Calculations on the reaction SiF* → F* + Si* on Si-terminated C54-TiSi2(111) with rev-vdW-DF2 (remark: the surface itself rearranges) yield a F-Si bond length in the transition state (breaking bond) of 1.90 Å, a magnitude of the TS imaginary frequency with the slab atoms held fixed of 165 cm^-1, a net Bader charge of the adsorbate at the transition state of -0.66 e and a ZPE correction to E_a,fwd of -0.03 eV.

With scalar-relativistic r²SCAN, we obtain for the oxygen–gallium neutral-atom pair in isolation (in the lowest electronic state located) a highest occupied orbital eigenvalue ε_H at 0.125 Å of -2.44 eV, a highest occupied orbital eigenvalue ε_H at 0.15 Å of -2.39 eV, a highest occupied orbital eigenvalue ε_H at 0.2 Å of -1.54 eV, a highest occupied orbital eigenvalue ε_H at 0.25 Å of -1.80 eV, a highest occupied orbital eigenvalue ε_H at 0.3 Å of -2.03 eV and a highest occupied orbital eigenvalue ε_H at 0.35 Å of -3.11 eV.

With r²SCAN+rVV10, we obtain for tetragonal (P42/nmc) ZrO2 with La on 6.25% of the cation sites and compensating vacancies on 1.56% of the O sites (clamped to the polar phase's (111) plane at 0% biaxial strain, in its own lowest orientation, one quasi-random Zr30La2O63 cell) a cell volume normalised by the number of cation sites of 34.42 Å^3 and an in-plane film stress, averaged over the two in-plane directions (tensile > 0) of 1.3 GPa.

With detailed balance with unit sticking on optB88-vdW//rev-vdW-DF2, we obtain for Ir(MeCp)(cod) adsorbed on Ir(211) (cod: 1,5-cyclooctadiene) (remark: the same calculation in rev-vdW-DF2 missed its lab check on binding energies) a desorption rate constant at 200 °C, log10(k/s⁻¹) of -25.8, a desorption rate constant at 300 °C, log10(k/s⁻¹) of -17.8 and a desorption rate constant at 400 °C, log10(k/s⁻¹) of -12.2.

With r²SCAN ΔSCF on r²SCAN+rVV10 geometries, we obtain for a Cl atom (bonded to Si; one of 2 alike) of intact adsorbed Si2Cl6 on adsorbate-free Rh(111) (adsorbed at an areal density of 1.01/nm²) (remark: its lab check passed, but had no case like this; at best metastable, as a reacted form is lower; a charge-transfer final state, so the main line may lie higher) a Cl 2p3/2 core-level binding energy relative to E_F (calibrated against one experimental peak) of 199.80 eV.

With r2SCAN, we obtain for a Zn atom (bonded to 4 O; 3.88 Å from the defect) at interstitial H (charge +1; as a hydroxyl; nearest metals Ga at 2.4 Å, Ga at 2.6 Å, Zn at 2.7 Å, Zn at 2.9 Å and In at 3.2 Å) in low-density non-crystalline InGaZnO4 (mass density 4.75 g/cm³) (remark: not checked against measurements; a learned potential made the glass; without the cell's charged background, about 0.2 eV higher per unit of positive charge; with the core hole its sign may differ) an initial-state zinc 1s core-electron binding energy minus its mean value in the film without defects of -0.41 eV and a ΔE_B(Zn 1s, initial state) with respect to the same site in the defect-free cell of 0.10 eV.

Calculations on gaseous SnCl2(OH) (name: dichloro(hydroxo)tin) with ωB97M-V//ωB97X-D3(BJ) yield a cation relaxation energy (E_relaxed − E_neutral geometry) of -1.02 eV and an E(anion//anion) − E(anion//neutral) of -0.85 eV.

Calculations on the reaction Si-H + H2 → Si-H + H2 of one molecule with one Si-H bond in amorphous SiN:H network in which H makes up 20% of the atoms (Si44N62H26 cell) (one representative scissile bond of 1.45 Å, first coordination shells: 1 H and 3 N around the attacked Si, 1 Si around the leaving H) with r²SCAN+rVV10 (remark: the glass is a bond-switching model; a higher saddle may lie on the way) yield a zero-point energy correction to the transition-state energy relative to the free gas and the empty glass of 0.16 eV.

With HSE06, we obtain for a Cr_Ga center in monoclinic gallium(III) oxide (charge +2, spin 1/2, on the Ga site with 4 O at a mean 1.84 Å, about Cs symmetry, nucleus: O with 1 Cr at 1.71 Å and 2 Ga at 1.92 to 2.13 Å, 1.71 Å from the atom with the most spin, mean of 2 alike) (remark: the sign means little, as η is near 1) a ¹⁷O C_Q of 3.08 MHz and an asymmetry parameter η of 0.97.

With RPBE, we obtain for interstitial Au in AuAl in P21/m (cell with β = 92°) (remark: the same calculation in r2SCAN missed its lab check on diffusion in compounds) a diffusion activation energy Q (formation plus migration) across (001), stoichiometric, 300 °C of 2.52 eV.

With ωB97X-D3(BJ), we obtain for the CuCl···HCOOH precursor complex on the gas-phase protolysis pathway to Cu(HCOO) + HCl (S = 0) a d(H–Cl) for the bond formed by the reaction of 3.48 Å and a H-Cl Mayer bond order (bond formed by the reaction) of 0.03.

Calculations on F on O's site in B-Nb2O5 in C2/c (on the 8f site with 2 Nb neighbours at a mean 1.94 Å) with r2SCAN yield a Bader charge of the F atom in charge state +1 of -0.73 e.